* SiO2/Si(001) stack compressed biaxially by 1.5%, interstitial H (charge +1; 8.1 Å into the Si from the interface; nearest its centre are H at 0.0 Å, Si at 1.6 Å and Si at 1.6 Å) in a stack: PBEsol on HSE06 geometries (remark: atoms' shifts narrowly missed their lab check; one small model of the interface) initial-state Si 2p BE with the defect minus that without it, for one atom 3.3 Å from the defect center 0.38 eV, initial-state ΔBE(Si 2p) due to the defect (avg. of 2 atoms, 3.6 Å from defect center) 0.31 eV, initial-state ΔBE(Si 2p) due to the defect (avg. of 4 atoms, 3.8 Å from defect center) 0.30 eV, initial-state ΔBE(Si 2p) due to the defect (avg. of 2 atoms, 4.1 Å from defect center) 0.29 eV